Calculated properties

## gaseous BCl2(OMe), name: dichloro(methoxy)borane
ωB97M-V//ωB97X-D3(BJ) results
Cl 3p weight in the hole orbital created by vertical ionization: 98 %
root-mean-square orbital radius r_rms of the electron removed by vertical ionization: 1.9 angstrom

## gaseous RhCl4, name: rhodium tetrachloride
ωB97M-V//ωB97X-D3(BJ) results
remark: spin-contaminated
Cl 3p weight in the hole orbital created by vertical ionization: 58 %
Rh 4d weight in the hole orbital created by vertical ionization: 41 %
root-mean-square orbital radius r_rms of the electron removed by vertical ionization: 1.9 angstrom

## gaseous GaCl3(AsH3), name: (arsine)trichlorogallium
ωB97M-V//ωB97X-D3(BJ) results
Cl 3p weight in the hole orbital created by vertical ionization: 59 %
As 4p weight in the hole orbital created by vertical ionization: 28 %
As 4s weight in the hole orbital created by vertical ionization: 6 %
H 1s weight in the hole orbital created by vertical ionization: 5 %
root-mean-square orbital radius r_rms of the electron removed by vertical ionization: 2.5 angstrom

## gaseous BMeCl2, name: dichloro(methyl)borane
ωB97M-V//ωB97X-D3(BJ) results
Cl 3p weight in the hole orbital created by vertical ionization: 97 %
root-mean-square orbital radius r_rms of the electron removed by vertical ionization: 1.9 angstrom

## gaseous SCl3, name: sulfur trichloride
ωB97M-V//ωB97X-D3(BJ) results
Cl 3p weight in the hole orbital created by vertical ionization: 56 %
S 3p weight in the hole orbital created by vertical ionization: 36 %
S 3s weight in the hole orbital created by vertical ionization: 5 %
root-mean-square orbital radius r_rms of the electron removed by vertical ionization: 2.0 angstrom

## gaseous ZnCl2(C2H4), name: dichloro(ethylene)zinc
ωB97M-V//ωB97X-D3(BJ) results
Cl 3p weight in the hole orbital created by vertical ionization: 60 %
C 2p weight in the hole orbital created by vertical ionization: 34 %
root-mean-square orbital radius r_rms of the electron removed by vertical ionization: 2.4 angstrom

## gaseous ZnFCl, name: chlorofluorozinc
ωB97M-V//ωB97X-D3(BJ) results
Cl 3p weight in the hole orbital created by vertical ionization: 94 %
root-mean-square orbital radius r_rms of the electron removed by vertical ionization: 1.3 angstrom

## gaseous HfCl4(AsH3), name: (arsine)tetrachlorohafnium
ωB97M-V//ωB97X-D3(BJ) results
Cl 3p weight in the hole orbital created by vertical ionization: 50 %
As 4p weight in the hole orbital created by vertical ionization: 33 %
As 4s weight in the hole orbital created by vertical ionization: 8 %
H 1s weight in the hole orbital created by vertical ionization: 7 %
root-mean-square orbital radius r_rms of the electron removed by vertical ionization: 2.5 angstrom

## gaseous Ge(SiCl3)Cl3, name: trichloro(trichlorosilyl)germane
ωB97M-V//ωB97X-D3(BJ) results
Cl 3p weight in the hole orbital created by vertical ionization: 72 %
Ge 4p weight in the hole orbital created by vertical ionization: 8 %
Si 3p weight in the hole orbital created by vertical ionization: 8 %
weight of the vertical-ionisation hole orbital outside the span of the occupied free-atom shells: 5 %
root-mean-square orbital radius r_rms of the electron removed by vertical ionization: 2.5 angstrom

## gaseous TaCl4(OCH2CF3), name: tetrachloro(2,2,2-trifluoroethoxo)tantalum
ωB97M-V//ωB97X-D3(BJ) results
Cl 3p weight in the hole orbital created by vertical ionization: 99 %
root-mean-square orbital radius r_rms of the electron removed by vertical ionization: 2.0 angstrom

## gaseous MnO3Cl, name: chlorotrioxomanganese
ωB97M-V//ωB97X-D3(BJ) results
remark: spin-contaminated
Cl 3p weight in the hole orbital created by vertical ionization: 76 %
O 2p weight in the hole orbital created by vertical ionization: 23 %
root-mean-square orbital radius r_rms of the electron removed by vertical ionization: 1.6 angstrom

## gaseous SnCl2(OMe2), name: dichloro(dimethyl ether)tin
ωB97M-V//ωB97X-D3(BJ) results
Cl 3p weight in the hole orbital created by vertical ionization: 43 %
Sn 5s weight in the hole orbital created by vertical ionization: 31 %
Sn 5p weight in the hole orbital created by vertical ionization: 21 %
root-mean-square orbital radius r_rms of the electron removed by vertical ionization: 2.1 angstrom